Calculated properties

r2SCAN+rVV10//rev-vdW-DF2 run on splitting of adsorbed C2 into 2 adsorbed carbon atoms on the silicon-terminated (111) face of NiSi2 (remark: the same calculation in rev-vdW-DF2 missed its lab check; the surface itself rearranges; a much lower path may exist) finished: energy barrier for the surface reaction from the adsorbed initial state = 3.36 eV
transition-state theory on ωB97M-V//r2SCAN+rVV10 run on α-cristobalite SiO2(101) with 4.9 single silanols per nm², reaction O-SiHCl2* + NH3 → O-SiHCl(NH2)* + HCl (co-reactant's ligand exchange; following O-H* + SiHCl3 → O-SiHCl2* + HCl; the grafted Si is bonded to one O of the surface), 1.63 nm² cell (remark: r2SCAN+rVV10 missed its lab check on barriers; the products lie above the transition state) finished: log10 of the gas-surface reaction rate in s⁻¹ per free site at a reactant gas pressure of 1 Torr and 100 °C = 1.6, log10 of the gas-surface reaction rate in s⁻¹ per free site at a reactant gas pressure of 1 Torr and 200 °C = 1.4, log10 of the gas-surface reaction rate in s⁻¹ per free site at a reactant gas pressure of 1 Torr and 300 °C = 1.3, log10 of the gas-surface reaction rate in s⁻¹ per free site at a reactant gas pressure of 1 Torr and 400 °C = 1.3, log10 k_ads→TS (k in s⁻¹) at 100 °C = 5.5, log10 k_ads→TS (k in s⁻¹) at 200 °C = 6.9
scalar-relativistic ωB97M-V run on phosphorus–ruthenium neutral-atom pair in isolation, lowest electronic state found, relative to the separate atoms (remark: not checked against measurements) finished: E_int at R = 0.5 Å = 1223.4 eV, E_int at R = 0.6 Å = 700.7 eV, E_int at R = 0.7 Å = 425.9 eV, E_int at R = 0.8 Å = 265.6 eV, E_int at R = 0.9 Å = 164.5 eV, E_int at R = 1 Å = 99.61 eV
RPBE run on SiO2 on Si(110), Si dangling bond (backed by three Si, a centre of the Pb family) near the interface, 0.8 Å into the Si from interface 2, total charge 0, reaction: Si• + H2 → Si-H + H (remark: one path at one site in one model; the released atom ends up bonded, not free; the same calculation in HSE06 missed its lab check) finished: E_a,fwd = 0.90 eV, activation energy for the reverse reaction, E_a,r = 0.26 eV, ΔE = E_final − E_initial = 0.64 eV
r2SCAN ΔSCF on r2SCAN+rVV10 geometries run on H/Si(100)-(2×1) (1 ML, one H per dimer atom), C atom (in C3H9Si; bonded to 3 H and Si; one of 3 alike) of the adsorbed product of the step Si-H* + SiMe3(NMe2) → Si-SiMe3* + HNMe2, coverage 0.85 per nm² (remark: not checked against measurements; the product may have lower forms) finished: C 1s core-level shift (CLS) from the C site with 3 H and one Si as nearest neighbors in an isolated DMATMS molecule = -1.04 eV, initial-state component of the C 1s chemical shift with respect to C with one Si and 3 H neighbours in N,N-dimethyltrimethylsilylamine vapour = 0.53 eV, ΔBE_FS(C 1s) (final-state term, vs C bonded to 3 H and Si in gas-phase Me3SiNMe2) = -1.57 eV
r2SCAN+rVV10 on r2SCAN geometries run on clean Si0.5Ge0.5(100) p(2x2) slab with tilted dimers, recoil ejection of Si from the surface, kick along the outward normal to the Si atom, which has 2 Si-Ge and 1 Si-Si bonds to the surface and lies 0.90 Å below the highest atom, 1.22 nm² cell at 0 K (remark: not checked against measurements) finished: rigid dissociation energy for loss of neutral Si (no atoms relaxed) = 6.22 eV
r2SCAN+rVV10//rev-vdW-DF2 run on dissociation of adsorbed BH3 into adsorbed BH2 and H on O-precovered Mo(110) (8.0 O atoms per nm²), 1.12 nm² cell (remark: the same calculation in rev-vdW-DF2 missed its lab check on clean surfaces' barriers; the layer rearranges into a higher form than its reference, and a lower one may exist) finished: energy barrier for the surface reaction from the adsorbed initial state = 0.26 eV
PBEsol with a finer k-mesh on r2SCAN+rVV10 geometries run on short-circuited WSi2(001)/HfO2(001)/WSi2(001) capacitor with a ferroelectric Pca2_1 film and Si-terminated electrodes, 8 cation planes thick, tetragonal WSi2 strained to fit the film, abrupt single-domain model, polarization counted from cubic fluorite (remark: the same calculation in HSE06 missed its lab check) finished: n-type SBH (polarization away from the interface) = 1.62 eV, Schottky barrier for electrons Φ_Bn (P toward the contact) = 2.24 eV, p-type Schottky barrier with polarisation pointing away from the interface = 2.82 eV, p-type SBH (polarization into the interface) = 2.20 eV
r2SCAN on r2SCAN+rVV10 geometries run on free-standing (110) slab of tetragonal (P42/nmc) Hf0.5Zr0.5O2 with 6 cation layers, indexed on a 3.6 × 3.6 × 5.2 Å cell, Hf and Zr in alternate planes, with 1 NH3 taken up on each face per 26 Å² cell (remark: not checked against measurements; it may have no barrier to the lower form; only metastable) finished: E_surf (mean of both faces, relative to the crystal and free NH3 at 0 K) = 1.22 J m⁻², energy with respect to the bulk monoclinic (P21/c) phase and isolated NH3 at 0 K = 446.5 meV per cation, average adsorption energy E_ads per NH3 molecule, referenced to the clean slab (negative if favourable) = -1.148 eV
r2SCAN meta-GGA run on Al_Si at the (011) twin boundary in C54 TiSi2, one solute atom per 1.13 nm², with a the shortest axis and c the longest (remark: not checked against measurements) finished: lowest segregation energy, referenced to a substitutional site in bulk TiSi2 (negative values favour segregation) = 0.01 eV
optB88-vdW//rev-vdW-DF2 run on adsorbed CH3CHNCH3 on the Si-terminated (011) facet of IrSi (axes chosen so that b < a < c) (remark: the same calculation in rev-vdW-DF2 missed its lab check on binding energies) finished: adsorption Gibbs free energy ΔG_ads(T, p) at T = 200 °C and p = 10 Pa, harmonic approximation = -0.37 eV, adsorption Gibbs free energy ΔG_ads(T, p) at T = 300 °C and p = 10 Pa, harmonic approximation = -0.11 eV, adsorption Gibbs free energy ΔG_ads(T, p) at T = 400 °C and p = 10 Pa, harmonic approximation = 0.15 eV
TASK run on N vacancy near the interface of Si3N4 on the polar faces of GaN, 3.9 Å into the GaN from interface 1, the Ga face, (0001), of GaN against Si3N4, at a site bonded to 4 Ga (remark: one site in one model; one charge is only metastable; the same calculation in HSE06 missed its lab check) finished: +3/+1 CTL relative to the GaN VBM = -0.05 eV, +2/+1 CTL relative to the GaN VBM = -0.14 eV